First-principles data

[r2SCAN] In₂Ga₃As₂N₃ (space group C2, #5): mixing enthalpy with respect to C2 In₂Ga₃As₅ and C2 In₂Ga₃N₅ = 145.6 meV atom⁻¹